First-principles data

Crystal, Symmetry, Method, Remark, Result
FeRhBe2, Fm-3m, DFT-r2SCAN, -, site magnetic moment (max.) 2.59 μ_B; spin polarization ratio at the Fermi energy (absolute value) 0.0 %
As1 Ru1 V1, Pnma, DFT-r2SCAN, -, site magnetic moment (max.) 1.82 μ_B; volume magnetization μ_0M 0.00 T; spin polarization ratio at the Fermi energy (absolute value) 0.0 %; magnetic energy difference ΔE = E_other − E_FM (lowest-energy other order) -99 meV per magnetic atom
In1 Nb1 Ti2, P4/mmm, r2SCAN+rVV10, the magnetic order is undecided, site magnetic moment (max.) 0.49 μ_B; volume magnetization μ_0M 0.00 T; spin polarization ratio at the Fermi energy (absolute value) 0.0 %; magnetic energy difference ΔE = E_other − E_FM (lowest-energy other order) -2.4 meV per magnetic atom
Al1 Mn1 Pt2, Fm3̄m, DFT-r2SCAN, the magnetic order is undecided, site magnetic moment (max.) 4.03 μ_B; volume magnetization μ_0M 0.00 T; spin polarization ratio at the Fermi energy (absolute value) 0.0 %; magnetic energy difference ΔE = E_other − E_FM (lowest-energy other order) -2.5 meV per magnetic atom